Calculated properties

When dicobalt hexacarbonyl tert-butylacetylene adsorbed on chlorinated rutile TiO2(110), with 2.6 terminal Cl and 2.6 bridging Cl per nm² (non-dissociative adsorption, θ = 0.44 nm⁻²) is calculated with rev-vdW-DF2//r2SCAN+rVV10 (remark: not checked against measurements; depends on the slab's thickness), the adsorption energy, negative when adsorption is favourable is -1.05 eV.